SevenNet-l3i5 (machine-learned potential) gives ZrIrAs (Imm2) a lowest zone-center optical phonon frequency (negative if imaginary) of 33.63 1/cm.
PET-MAD-S 1.6 (machine-learned potential) gives CuAuSn (F-43m) a lowest zone-center optical phonon frequency (negative if imaginary) of 94.32 1/cm.
MACE-MPA-0 (machine-learned potential) predicts that Mg4Au2In (R-3m) has a lowest zone-center optical phonon frequency (negative if imaginary) of 47.85 1/cm.
PET-OMat-S (machine-learned potential) gives HfWO4 (I41md) a lowest zone-center optical phonon frequency (negative if imaginary) of -146.4 1/cm.
Stillinger-Weber (force field) predicts that ordered Hg0.4Zn0.6Te (R3m) has a lowest zone-center optical phonon frequency (negative if imaginary) of 23.59 1/cm.
PET-OMat-S (machine-learned potential) gives Mg8LaSb6 (R-3) a lowest zone-center optical phonon frequency (negative if imaginary) of 51.31 1/cm.
MACE-MPA-0 (machine-learned potential) gives CsAgS3 (C2/c) a lowest zone-center optical phonon frequency (negative if imaginary) of 31.08 1/cm.
PET-OMat-S (machine-learned potential) predicts that Co2PtNi2 (R-3m) has a lowest zone-center optical phonon frequency (negative if imaginary) of 69.25 1/cm.